Calculated properties

PET-OMat-S (machine-learned potential) run on Ti2Te (I4/mmm), Hf substituting for Ti, 1 in 18 finished: substitutional energy = 0.32 eV
DFT (r2SCAN) run on MgP₄ (P1̄), As_P defect (4-fold site), 1 in 24 finished: substitutional energy = 0.23 eV